Simulation summary

With GGA-PBEsol, we obtain for Pd2Pt2SiGe (P4mm) ((1+1) SL) an energy of formation of -0.58 eV/atom.